Computed values

| Compound | Symmetry | Case | Method | Result |
|---|---|---|---|---|
| α-cobalt dicyanamide | - | Al dopant on a Co site (Al(Co)), 1 in 4 | DFT (PBEsol) | unit cell dimension a 6.820 Å; unit cell dimension b 6.827 Å; c-axis lattice parameter 7.042 Å; mean distance between the dopant and its 4 nearest neighbours 1.925 Å; change in average atomic volume 3.911 % |
| intermetallic Ti5Ga2Sn | Fmmm, orthorhombic | Al dopant on a Sn site (Al(Sn)), 1 in 4 | DFT (r2SCAN) | unit cell dimension a 9.700 Å; unit cell dimension b 9.737 Å; c-axis lattice parameter 11.53 Å; mean distance between the dopant and its 10 nearest neighbours 2.785 Å; change in average atomic volume -0.914 % |
| lanthanum platinum selenide La2PtSe | R-3m, rhombohedral | - | DFT (r2SCAN) | unit cell dimension a 4.216 Å; c-axis lattice parameter 22.34 Å |
| La5Sb3 | P63/mcm | Bi substituting for Sb, 1 in 12 | DFT (PBEsol) | unit cell dimension a 9.469 Å; c-axis lattice parameter 6.535 Å; mean distance between the dopant and its 9 nearest neighbours 3.389 Å; change in average atomic volume 0.385 % |
| sodium copper arsenide Na5CuAs2 | C2/m, monoclinic | - | DFT (PBEsol) | unit cell dimension a 8.693 Å; unit cell dimension b 5.021 Å; c-axis lattice parameter 8.682 Å; mass density 3.053 g/cm3; mean nearest-neighbor separation 2.747 Å; mean Cu–neighbor distance (2 nearest neighbors) 2.284 Å |
| MgYNiCu | F-43m | In substituting for Mg, 1 in 8 | DFT (r2SCAN) | unit cell dimension a 6.531 Å; mean distance between the dopant and its 8 nearest neighbours 2.835 Å; change in average atomic volume 0.140 % |
| scandium carbide Sc3C2 | R-3c, rhombohedral | Ti dopant on a Sc site (Ti(Sc)), 1 in 18 | DFT (r2SCAN) | unit cell dimension a 5.693 Å; c-axis lattice parameter 16.06 Å; mean distance between the dopant and its 4 nearest neighbours 2.170 Å; change in average atomic volume -1.346 % |
| intermetallic NiAuSn2 | Pmmn, orthorhombic | - | DFT (r2SCAN) | unit cell dimension a 3.920 Å; unit cell dimension b 4.516 Å; c-axis lattice parameter 9.028 Å; mass density 10.25 g/cm3; mean nearest-neighbor separation 2.637 Å; shortest interatomic distance d_min 2.592 Å |
| Sc6As5Te | C2/m | Ga substituting for Sc (site 2 of 2), 1 in 18 | DFT (r2SCAN) | unit cell dimension a 6.811 Å; unit cell dimension b 11.78 Å; c-axis lattice parameter 6.799 Å; mean distance between the dopant and its 6 nearest neighbours 2.799 Å; change in average atomic volume 0.580 % |
| Y4Sb3Bi | Pm-3m, cubic | - | DFT (r2SCAN) | unit cell dimension a 6.236 Å |
| tetragonal strontium molybdate | - | H dopant on an O site (H(O)), 2.5% H | hybrid DFT (HSE06) | unit cell dimension a 5.424 Å; c-axis lattice parameter 12.05 Å; mean dopant–nearest-neighbour distance 1.743 Å; change in average atomic volume 0.022 % |
| intermetallic Pd2Au2Al | I4/mmm, tetragonal | In dopant on an Al site (In(Al)), 1 in 5 | DFT (r2SCAN) | unit cell dimension a 2.989 Å; c-axis lattice parameter 17.79 Å; mean distance between the dopant and its 8 nearest neighbours 2.678 Å; change in average atomic volume 1.874 % |